La<sub>2</sub>GeAs in Cmcm, orthorhombic by DFT-r2SCAN -> 300 K resistivity of 8-nm-wide square nanowires from r2SCAN, corrected for spin-orbit interaction where applicable 86.8 μΩ·cm, electron Drude lifetime τ<sub>D</sub> at T = 300 K from r2SCAN, with spin–orbit correction if any 11.0 fs, electrical resistivity due to phonon scattering at 77 K in the Ziman approximation, using r2SCAN with any correction for spin-orbit interaction 17.32 μΩ·cm, plasma frequency (r2SCAN, with any SOC correction) 2.24 eV, phonon-limited TCR at 300 K (r2SCAN, including any SOC correction) 0.348 % per K, ratio of the largest to the smallest principal resistivity 2.01
AlTc in P4/nmm, tetragonal by DFT-r2SCAN -> 300 K resistivity of 8-nm-wide square nanowires from r2SCAN, corrected for spin-orbit interaction where applicable 69.5 μΩ·cm, electron Drude lifetime τ<sub>D</sub> at T = 300 K from r2SCAN, with spin–orbit correction if any 54.8 fs, electrical resistivity due to phonon scattering at 77 K in the Ziman approximation, using r2SCAN with any correction for spin-orbit interaction 2.84 μΩ·cm, r2SCAN plasma frequency 1.93 eV, phonon-limited TCR at 300 K (r2SCAN, including any SOC correction) 0.389 % per K, resistivity anisotropy ρ<sub>max</sub>/ρ<sub>min</sub> (r2SCAN, with any spin-orbit correction) 1.81
B2 RhSc by DFT-r2SCAN -> 300 K resistivity of 8-nm-wide square nanowires from r2SCAN, corrected for spin-orbit interaction where applicable 22.6 μΩ·cm, electron Drude lifetime τ<sub>D</sub> at T = 300 K from r2SCAN, with spin–orbit correction if any 65.6 fs, electrical resistivity due to phonon scattering at 77 K in the Ziman approximation, using r2SCAN with any correction for spin-orbit interaction 0.52 μΩ·cm, plasma frequency (r2SCAN, with any SOC correction) 4.53 eV, phonon-limited TCR at 300 K (r2SCAN, including any SOC correction) 0.370 % per K, resistivity anisotropy ρ<sub>max</sub>/ρ<sub>min</sub> (r2SCAN, with any spin-orbit correction) 1.00
In<sub>2</sub>Y<sub>5</sub>O<sub>2</sub> in Imma, orthorhombic by DFT-r2SCAN -> 300 K resistivity of 8-nm-wide square nanowires from r2SCAN, corrected for spin-orbit interaction where applicable 89.8 μΩ·cm, electron Drude lifetime τ<sub>D</sub> at T = 300 K from r2SCAN, with spin–orbit correction if any 12.0 fs, electrical resistivity due to phonon scattering at 77 K in the Ziman approximation, using r2SCAN with any correction for spin-orbit interaction 20.49 μΩ·cm, plasma frequency (r2SCAN, with any SOC correction) 1.92 eV, phonon-limited TCR at 300 K 0.360 % per K, resistivity anisotropy ρ<sub>max</sub>/ρ<sub>min</sub> (r2SCAN, with any spin-orbit correction) 2.31
ZrY<sub>3</sub>N<sub>4</sub> in Cmmm, orthorhombic by DFT-r2SCAN -> 300 K resistivity of 8-nm-wide square nanowires from r2SCAN, corrected for spin-orbit interaction where applicable 34.1 μΩ·cm, electron Drude lifetime τ<sub>D</sub> at T = 300 K from r2SCAN, with spin–orbit correction if any 12.9 fs, Ziman resistivity ρ<sub>e</sub>-ph at T = 77 K 0.97 μΩ·cm, plasma frequency (r2SCAN, with any SOC correction) 4.80 eV, phonon-limited TCR at 300 K (r2SCAN, including any SOC correction) 0.468 % per K, resistivity anisotropy ρ<sub>max</sub>/ρ<sub>min</sub> (r2SCAN, with any spin-orbit correction) 1.03
Heusler InCu<sub>2</sub>Sc in Fm-3m, cubic by DFT-r2SCAN -> 300 K resistivity of 8-nm-wide square nanowires from r2SCAN, corrected for spin-orbit interaction where applicable 25.4 μΩ·cm, electron Drude lifetime τ<sub>D</sub> at T = 300 K from r2SCAN, with spin–orbit correction if any 13.9 fs, Ziman resistivity ρ<sub>e</sub>-ph at T = 77 K 2.50 μΩ·cm, plasma frequency (r2SCAN, with any SOC correction) 4.98 eV, phonon-limited TCR at 300 K (r2SCAN, including any SOC correction) 0.356 % per K, resistivity anisotropy ρ<sub>max</sub>/ρ<sub>min</sub> (r2SCAN, with any spin-orbit correction) 1.00
Al<sub>3</sub>Tc<sub>4</sub> in I4/mmm, tetragonal by DFT-r2SCAN -> 300 K resistivity of 8-nm-wide square nanowires from r2SCAN, corrected for spin-orbit interaction where applicable 30.7 μΩ·cm, electron Drude lifetime τ<sub>D</sub> at T = 300 K from r2SCAN, with spin–orbit correction if any 20.0 fs, electrical resistivity due to phonon scattering at 77 K in the Ziman approximation, using r2SCAN with any correction for spin-orbit interaction 2.49 μΩ·cm, plasma frequency (r2SCAN, with any SOC correction) 3.26 eV, phonon-limited TCR at 300 K 0.390 % per K, resistivity anisotropy ρ<sub>max</sub>/ρ<sub>min</sub> (r2SCAN, with any spin-orbit correction) 5.20
Cu<sub>2</sub>BaGe in Pmmn, orthorhombic by DFT-r2SCAN -> 300 K resistivity of 8-nm-wide square nanowires from r2SCAN, corrected for spin-orbit interaction where applicable 42.3 μΩ·cm, electron Drude lifetime τ<sub>D</sub> at T = 300 K from r2SCAN, with spin–orbit correction if any 16.0 fs, electrical resistivity due to phonon scattering at 77 K in the Ziman approximation, using r2SCAN with any correction for spin-orbit interaction 6.65 μΩ·cm, plasma frequency (r2SCAN, with any SOC correction) 3.01 eV, phonon-limited TCR at 300 K (r2SCAN, including any SOC correction) 0.348 % per K, ratio of the largest to the smallest principal resistivity 5.00